Compound, Symmetry, Case, Functional, Result
orthorhombic Ti₄Bi₂NaRbO₁₂, "Amm2, #38", same cell size and shape as KNaBi₂Ti₄O₁₂, HSE06, calculated smallest direct gap 4.100 eV
tetragonal WTiCs₂N₄, "I4̄, #82", -, WC, calculated smallest direct gap 1.635 eV
triclinic C₈H₉NOSe, "P1̄, #2", at a pressure of 1.5 GPa, rVV10, calculated smallest direct gap 2.851 eV
HfGeO4, I41/a, "+2.4% biaxial strain in the (110) plane, other dimensions held", HSE06, calculated smallest direct gap 5.885 eV; median energy of the optical transitions 11.02 eV